## undercoordinated Si atom with three O neighbours near the interface in model 4 of SiO2 on Si(001), 3.8 Å from interface 1 on the amorphous SiO2 side, EF at the valence-band top of Si, relative to molecular H2
HSE06 results
remark: one site in one model; not checked against measurements
defect formation energy from the H-passivated site, charge state +1: 0.74 eV
defect formation energy from the H-passivated site, charge state 0: 2.00 eV
defect formation energy from the H-passivated site, charge state -1: 4.09 eV